At the r2SCAN meta-GGA level, S1 Sc4 Se3 (Cmmm) shows a magnetic moment of 0.00 μB/atom.
At the r2SCAN meta-GGA level, Mn11 Sn8 (Pnma) shows a magnetic moment of 2.12 μB/atom.
At the r2SCAN+rVV10 level, Bi1 In1 (F4̄3m) shows a magnetic moment of 0.00 μB/atom.
According to HSE06 hybrid DFT, beta-Ag₂CO₃ has a magnetic moment of 0.00 μB/atom.
At the r2SCAN meta-GGA level, Ba4CaPdSi8B4O28 (Fmm2) shows a magnetic moment of 0.00 μB/atom.
According to r2SCAN meta-GGA, Zn2HfO4 (P4122) has a magnetic moment of 0.00 μB/atom.
According to r2SCAN+U, Mo1 O8 P2 Ra1 (P1̄) has a magnetic moment of 0.00 μB/atom.
At the r2SCAN+rVV10 level, Ba1 Mg1 O5 Y2 (Pnma) shows a magnetic moment of 0.00 μB/atom.
At the r2SCAN+U level, 2H-CuCrO₂ shows a magnetic moment of 0.00 μB/atom.
According to r2SCAN meta-GGA, CrMn2B4 (Immm) has a magnetic moment of 0.50 μB/atom.
According to r2SCAN meta-GGA, Pt3 Ti2 (Cmcm) has a magnetic moment of 0.00 μB/atom.
At the DFT (PBEsol) level, Li1 P15 Tb16 (Im3̄m) (remark: 4f moments left out) shows a magnetic moment of 0.00 μB/atom.
At the r2SCAN meta-GGA level, CaPd2Ge2 (I4/mmm) shows a magnetic moment of 0.00 μB/atom.
According to r2SCAN meta-GGA, Eu1 Ge4 In2 Ir4 (I4̄2m) has a magnetic moment of 0.00 μB/atom.
According to r2SCAN meta-GGA, N8 Ti5 Y3 (R3̄m) has a magnetic moment of 0.00 μB/atom.
According to r2SCAN meta-GGA, N2 Si1 Y3 (P6₃/mmc) has a magnetic moment of 0.00 μB/atom.
According to r2SCAN meta-GGA, Mg2 N4 Si1 (P4̄) has a magnetic moment of 0.00 μB/atom.
At the r2SCAN+rVV10 level, Be1 C64 O64 Ru15 (C2/m) shows a magnetic moment of 0.00 μB/atom.
At the HSE06 hybrid DFT level, Ga2 S1 Si1 (I4̄2d) shows a magnetic moment of 0.00 μB/atom.
According to r2SCAN meta-GGA, Pt7 Sc1 (Fm3̄m) has a magnetic moment of 0.00 μB/atom.
According to r2SCAN meta-GGA, Mo1 O6 Y2 (P2₁2₁2₁) has a magnetic moment of 0.00 μB/atom.
According to r2SCAN meta-GGA, Au6 Cu7 (R3̄m) has a magnetic moment of 0.00 μB/atom.
At the r2SCAN meta-GGA level, Bi2 O9 Sr1 Ta2 (I4/mmm) shows a magnetic moment of 0.00 μB/atom.
According to r2SCAN+rVV10, Cu2 P1 Se3 (P2₁/c) has a magnetic moment of 0.00 μB/atom.